Tl3Ag5Te4 (Pm, monoclinic); DFT-PBE; E_f -0.14 eV per atom
Cr5CoB4 (P4/m), no spin; DFT-PBE; cell volume per atom 8.8 Å³ per atom
SrCoOSe (P6_3mc, hexagonal); r2SCAN+rVV10; calculated density 5.09 g/cm³; E_compound − E_competing phases 38 meV per atom; cohesive energy of the solid 4.89 eV per atom
CuFeCl6 (R3, rhombohedral); r2SCAN+U+rVV10; calculated density 3.09 g/cm³; E_compound − E_competing phases 19 meV per atom
SrEuZr2O6 (Imm2, orthorhombic); DFT (r2SCAN); cell volume per atom 13.8 Å³ per atom
Eu2AlSiO6 (Fm-3m); DFT (r2SCAN); E_compound − E_competing phases 10 meV per atom; DOS at the Fermi level 0.87 per eV per atom
LiAg2I3 (Cmme); r2SCAN+rVV10; magnetic moment per atom 0.00 μB per atom
MgGa2S4 (I-4, tetragonal); the Wannier-Mott model (on r2SCAN's masses and permittivity) (remark: by the Wannier-Mott model); computed E_b of the optical-gap exciton 0.11 eV
BaCrO3 (R-3m, rhombohedral); DFT (r2SCAN); cell volume per atom 12.9 Å³ per atom
NiPd (P4/nmm, tetragonal); DFT (r2SCAN); magnetic moment per atom 0.52 μB per atom
H2Si2O3 (I2_13, cubic); DFT (r2SCAN); magnetic moment per atom 0.00 μB per atom
Pb2MgF6 (P21/c); hybrid DFT (HSE06); E_f -2.81 eV per atom
RbOH·2H2O (I4mm, tetragonal); DFT-PBEsol; cell volume per atom 9.6 Å³ per atom
CsAcCdTe3 (Cmcm, orthorhombic); hybrid DFT (HSE06); computed E_gap 2.48 eV
Fe2TaIn (Fm-3m); DFT-PBEsol; E_f -0.06 eV per atom
LaCuZnP2 (P3m1); r2SCAN+rVV10; magnetic moment per atom 0.00 μB per atom
Ca2NpSnN (P4/mmm, tetragonal); DFT (r2SCAN); maximum on-site magnetic moment 3.38 μB
Ba3NiTa2O9 (P-3m1, trigonal); r2SCAN+U; current spin polarization along the optimal direction 0.0 %; largest altermagnetic splitting between spin-up and spin-down bands 0.00 eV; average AM spin splitting 0.000 eV
HgPdV2S4 (C2/m, monoclinic); DFT (r2SCAN); maximum on-site magnetic moment 1.41 μB; net magnetization 0.00 T; magnitude of the spin polarization at the Fermi level 0.0 %
Heusler TmPd2Pb; DFT-PBE; B_0 96 GPa
Heusler YPd2Pb (Fm-3m, cubic); DFT (r2SCAN); calculated density 10.55 g/cm³; cohesive energy of the solid 4.53 eV per atom; DOS at the Fermi level 0.46 per eV per atom
LiCuPdI6 (R3, rhombohedral); r2SCAN+rVV10; magnetic moment per atom 0.00 μB per atom
Y3Th3O4Te10 (Amm2); r2SCAN+rVV10; E_f -2.12 eV per atom
U3HfSb5 (P63/mcm); DFT (r2SCAN); E_f -0.71 eV per atom